First-principles data

the gas-phase dissociative electron attachment e⁻ + LuMe → Lu + CH3⁻ was studied in PBE0-D3(BJ)//ωB97X-D3(BJ) (remark: not checked against measurements; an atom's spin-orbit lowering may be too small), where its 0 K thermochemical limit for the reaction equals 3.17 eV.
The reaction O-H* + MoO2Cl2 → O-MoO2Cl* + HCl at a full inhibitor layer of benzotriazole (bound by benzotriazole + OH* → C6H4N3* + H2O; 3.6 per nm²), less one molecule per cell, on amorphous Al2O3 film surface with an areal OH density of 7.2/nm² (1.11 nm² cell) was studied in ωB97M-V//r²SCAN+rVV10 (remark: not checked against measurements; one patch of a glass that a learned potential made; the slab has a lower form), where its ETS relative to the separated reactants equals -0.29 eV, its activation barrier from the adsorbed state equals 1.04 eV, its adsorbed-product state energy with respect to the isolated reactants equals -0.53 eV and its overall energy change of reaction from isolated reactants to isolated products equals -0.35 eV.
Within ωB97M-V//ωB97X-D3(BJ), the gas-phase dissociation SnF4(NCMe)⁺ (rearranged) → SnF3(NCMe)⁺ + F (NCMe: acetonitrile) (remark: not checked against measurements) is found to have a ΔE_diss(0 K) of 1.19 eV.
a CHOH surface species on NiSi(010) with Ni and Si in the outermost layer (axis lengths b < a < c) was studied in rev-vdW-DF2, where its nearest-neighbour C_ads–Si_surf distance equals 1.96 angstrom, its nearest-neighbour O_ads–Ni_surf distance equals 2.09 angstrom, its carbon–hydrogen bond length in the adsorbate equals 1.10 angstrom, its carbon–oxygen bond length in the adsorbate equals 1.48 angstrom and its oxygen–hydrogen bond length in the adsorbate equals 0.98 angstrom.
HfBr4(ads) on a-HfO2, OH site density 6.7 /nm² (coverage 0.84 per nm², intact) was studied in HSE06-D3//r²SCAN+rVV10 (remark: not checked against measurements; one small patch, and a learned potential made the glass), where its Ead (negative values indicate attraction to the surface) equals -3.17 eV.
Within ωB97M-V/C-PCM//B3LYP-D4, the hydrolytic cleavage by H3O⁺(aq) of the Si–O bond in Si(NH2)(OH)2-OSiH3 (a molecular model of SiO_xN_y) (3 further explicit waters, etchant at 1 mol/L, associative path) (remark: this method missed its lab check; the change with temperature is unreliable; probably overstates the barrier, as another protonated group would leave first) is found to have a log10 of the reaction rate per bond in 1/s from the Eyring equation at 80 °C with 1 M etchant of 8.1 and a log10 of the reaction rate per bond in 1/s from the Eyring equation at 160 °C with 1 M etchant of 7.3.
Within r²SCAN+rVV10 with HSE06 band edges, interstitial Ru in zinc-blende InP (space group F-43m) (remark: a lower state may be missing) is found to have a lowest stable net charge of 0.00 e.
Within r²SCAN on r²SCAN+rVV10 geometries, a C atom (in C8H21HfN2O; bonded to 3 H and C; one of 4 alike) of the adsorbed product of the step O-Hf(NEt2)3* + H2O → O-Hf(NEt2)2(OH)* + HNEt2 (earlier: Hf(NEt2)4 binds at O-H and loses NEt2 as HNEt2) on α-cristobalite SiO2(101) surface with 4.9 single silanol groups per nm² (coverage 0.61 per nm²) (remark: the product may have lower forms) is found to have a Bader effective charge of carbon in the ground state of 0.05 e, a Bader charge on C in the core-hole state, including the charge of the hole of -1.10 e, a core-hole-induced increase in the adsorbate's Bader electron count (overestimates CT) of 0.08 and a CLS_max − CLS_min for C 1s over like atoms (initial state) of 0.49 eV.
Within rev-vdW-DF2 with HSE06 band edges, Y_Nb in ferroelectric NbLiO3 (with the pure elements as reservoirs) (remark: not checked against measurements) is found to have a defect formation energy E^f for a mid-gap Fermi level of 0.97 eV and an energetically most favorable charge state, Fermi level halfway between VBM and CBM of -2 e.
A vacancy of B next to interstitial H in h-BN (space group P63/mmc) (at the measured lattice, charge -1, spin 1/2, about C2v symmetry, nucleus: N with 2 B at 1.39 to 1.41 Å, with the most spin, mean of 2 alike) was studied in HSE06 hybrid DFT, where its a_iso(¹⁴N) equals 82.2 MHz, its axial part b of the ¹⁴N hyperfine interaction (A∥ = a_iso + 2b) equals 22.2 MHz, its ¹⁴N quadrupole coupling constant e²qQ/h equals 1.13 MHz, its ηQ equals 0.37, its integrated spin magnetization in the atom's Voronoi volume equals 0.431 electrons and its PAW-sphere s spin population of the atom equals 0.034 electrons.
an isolated system of one neutral potassium atom and one neutral rhenium atom (lowest electronic state found, head-on collision, by centre-of-mass energy) was studied in scalar-relativistic Hartree-Fock (remark: not checked against measurements), where its internuclear separation at closest approach for E = 300 eV equals 0.848 angstrom, its internuclear separation at closest approach for E = 1000 eV equals 0.610 angstrom and its internuclear separation at closest approach for E = 3000 eV equals 0.432 angstrom.
Within r²SCAN+rVV10, an isolated Ta adatom on O-terminated TiN(111) (a full O monolayer in place of the next N layer) (remark: this method missed its lab check on metal adatoms; an idealized termination) is found to have an Eb of the adatom relative to the free atom (negative = bound) of -5.827 eV.
An O atom (bonded to 2 Ga and 1 Zn; 2.97 Å from the defect) at an O vacancy holding one H (charge +1; as H on metal; the missing O was bonded to 2 Ga and 1 Zn; nearest metals Ga at 1.8 Å, Zn at 2.2 Å, Ga at 2.8 Å, Ga at 3.1 Å and Ga at 3.3 Å) in amorphous Ga-Zn oxide (Ga:Zn = 2:1) was studied in LAK on r²SCAN geometries (remark: such values missed their lab check; a learned potential made the glass), where its ¹⁷O quadrupole coupling constant (C_Q) equals 3.86 MHz.
the gas-phase reaction Zr(NMe2)4 + H2S → Zr(NMe2)3(SH) + HNMe2 was studied in PBE0-D3(BJ), where its magnitude of the imaginary frequency at the transition state equals 397 cm-1, its d(S-H) of the breaking bond in the transition state equals 1.491 angstrom, its d(Zr-N) of the breaking bond in the transition state equals 2.140 angstrom, its internuclear distance of the partially formed N-H bond in the activated complex equals 1.551 angstrom and its internuclear distance of the partially formed Zr-S bond in the activated complex equals 3.102 angstrom.
Si on Sb's site in zinc-blende InSb (space group F-43m) was studied in DD-RSH-CAM + a hydrogenic model with r²SCAN's band mass (remark: an unsure finite-size correction; spin-orbit coupling matters here, and is left out; this method missed its lab check), where its (0/-) CTL above the VBM equals 0.02 eV and its (0/-) CTL below the CBM equals 0.42 eV.
Within PBEsol (partly with r²SCAN force constants) + T-matrix and Boltzmann transport, P on Ga's site in zinc-blende GaAs (space group F-43m) (neutral, 1e20 defects/cm³, 300 K, relaxation-time approximation) (remark: the same calculation in r2SCAN missed its lab check; from a small supercell, whose images affect the defect strongly; the force constants are rough) is found to have an upper cutoff frequency for 50% of the cumulative phonon thermal conductivity of 2.1 THz and a cutoff phonon mean free path for 50% accumulation of κ_lat of 64 nm.
N on O's site in amorphous In-Ga-Zn oxide (In:Ga:Zn = 5:1:6) (at an O site originally bonded to Zn at 2.02 Å, Zn at 2.03 Å, In at 2.17 Å, In at 2.19 Å) was studied in r2SCAN meta-GGA (remark: a learned potential made the glass; not checked against measurements, and a related check on crystals missed; a single hole may be bound too weakly; one site in one model; in a larger cell the conduction band may take its electrons), where its effective two-electron correlation energy (U_eff) equals 0.38 eV.
Within r²SCAN+rVV10, the reaction N-AlMe(OiPr)* + NH2 → N-Al(OiPr)(CH2)* + NH3 (hydrogen abstraction by a radical; following N-H* + AlMe2(OiPr) → N-AlMe(OiPr)* + CH4; the grafted Al is bonded to one N and one NH2 of the surface) on (NH2 + H)/AlN(10-10) at a coverage of one NH2 on each surface Al and one H on each surface N (0.93 nm² cell) (remark: charges from the smooth valence density) is found to have an AIM charge of the reacting C atom in the transition structure of -0.74 e, an AIM charge of the reacting H atom in the transition structure of 0.21 e and an AIM charge of the reacting N atom in the transition structure of -1.00 e.
The Al_Mo–Al_Mo defect pair in Mo (space group No. 229) (108-site supercell, 5.23 Å apart, on lattice sites 5.23 Å apart, sharing 2 host neighbours) was studied in RPBE on rescaled r²SCAN geometries (remark: the same calculation in r2SCAN missed its lab check on indium's pairs in Cu and Ag; may not be converged with the k-mesh), where its binding energy (positive for attraction) equals 0.023 eV.
Within HISS, a near-interface trivalent carbon defect (C in place of a top-layer Si, bound to three C) in model 4 of the polar-face SiO2/4H-SiC stack (0.9 Å into the 4H-SiC from interface 1, the Si face, (0001), of 4H-SiC against SiO2, total charge 0, reaction: C• + H2 → C-H + H) (remark: one path at one site in one model; the same calculation in HSE06 missed its lab check) is found to have a ΔE‡ (forward) of 0.62 eV, an activation energy of the reverse reaction of 0.28 eV and a reaction energy, ΔE of 0.34 eV.
Ru_i in B-Nb2O5 (space group No. 15) (with the pure elements as reservoirs) was studied in r²SCAN with HSE06 band edges (remark: a lower state may be missing; not checked against measurements), where its defect formation energy E^f for a mid-gap Fermi level equals -0.92 eV and its energetically most favorable charge state, Fermi level halfway between VBM and CBM equals 3 e.
Within r2SCAN meta-GGA, an O atom (bonded to 2 In and 2 Zn; 3.86 Å from the defect) at an O vacancy holding one H (charge -1; as H on metal; the missing O was bonded to 1 In, 1 Ga and 1 Zn; nearest metals Zn at 2.0 Å, In at 2.1 Å, Ga at 2.2 Å, Ga at 2.6 Å and Ga at 2.9 Å) in InGaZnO4 (amorphous) (remark: not checked against measurements; a learned potential made the glass; it may ionize in a larger cell; metals trap two of the electrons, and in HSE06 such forms are almost never as stable as charge +1; without the cell's charged background, about 0.2 eV higher per unit of positive charge; with the core hole its sign may differ) is found to have an initial-state contribution to the O 1s binding energy shift from the average over O atoms in the defect-free film of -0.60 eV and an initial-state ΔBE(O 1s) vs. the same atom without the defect of -0.21 eV.
gaseous Sn(NMe2)⁺ (singlet, cation of: (dimethylamido)tin) was studied in ωB97X-D3(BJ), where its E_ZPE equals 2.235 eV.
gaseous GaCl(NEt2) (name: chloro(diethylamido)gallium) was studied in ωB97M-V//ωB97X-D3(BJ) (remark: the ion is at best metastable), where its ΔE_relax (cation, neutral geometry → cation geometry) equals -1.52 eV.